Calculated properties

Q: What does DFT (r2SCAN) give for h-tungsten(VI) oxide [P6/mmm] (under biaxial strain of -1% in the (11-20) plane)?
A: The CBM effective mass is 0.28 m_e.
In experiments on unstrained WO3 (P21/c), the electron mass is 0.9 m_e (298 K, approximate value).